Simulation summary

1. GeBi$_2$Te$_4$, atomically thin sheet, in-plane ε$_{xx}$ = ε$_{yy}$ = +2%: r2SCAN electron affinity 4.4 eV
2. Sb$_2$S$_3$, atomically thin sheet: PBEsol electron affinity 5.2 eV
3. PbO, atomically thin sheet, in-plane ε$_{xx}$ = ε$_{yy}$ = +1.5%: PBEsol electron affinity 2.2 eV
4. ordered Sb$_2$S$_{1.5}$Se$_{0.5}$Te, atomically thin sheet: PBE+D3(BJ) (remark: doubtful) electron affinity 4.4 eV
5. HfSSe, atomically thin sheet, in-plane ε$_{xx}$ = ε$_{yy}$ = +0.8%: PW91 (remark: doubtful) electron affinity 5.0 eV
6. HfW$_2$S$_3$Se$_3$, atomically thin sheet: LDA (remark: doubtful) electron affinity 5.5 eV
7. WMoTe4, sheet, +2% biaxial strain in its plane: optB86b-vdW electron affinity 4.1 eV
8. Bi4Te3Se3, sheet, +2.25% biaxial strain in its plane: RPBE electron affinity 4.8 eV
9. GeSb2Se4, sheet: rev-vdW-DF2 (remark: doubtful) electron affinity 5.8 eV
10. ZrSSe, sheet: rev-vdW-DF2 (remark: doubtful) electron affinity 5.5 eV
11. MoSeTe, atomically thin sheet: PBE (remark: doubtful) electron affinity 3.5 eV
12. Sb$_2$Te$_3$, atomically thin sheet: PBEsol electron affinity 4.3 eV
13. GeS, atomically thin sheet, in-plane ε$_{xx}$ = ε$_{yy}$ = +1.5%: PBEsol electron affinity 3.4 eV
14. ZnO, atomically thin sheet: HSE06@PBE electron affinity 3.1 eV
15. ordered PbSi$_2$As$_{1.5}$P$_{1.5}$, atomically thin sheet, constrained to the Si$_4$Ge$_2$As$_3$P$_3$ lattice: HSE06@PBE (remark: doubtful) electron affinity 3.8 eV
16. ordered Cd$_{0.5}$Zn$_{0.5}$Cl$_2$, atomically thin sheet: PBE electron affinity 3.9 eV